Simulation summary

| crystal | symmetry | case | theory | remark | net spin on all the Al atoms [electrons] | net spin on all the H atoms [electrons] | net spin on all the Mg atoms [electrons] | net spin on all the O atoms [electrons] |
|---|---|---|---|---|---|---|---|---|
| θ-Al2O3 | C2/m | Mg on Al's site next to interstitial H, charge +1, spin 1/2, on the Al site with 6 O at a mean 1.93 Å, about C1 symmetry | PBEsol on HSE06 geometries | HSE06, which gave the structure, may spread the hole too far | -0.01 | 0.00 | 0.00 | 1.01 |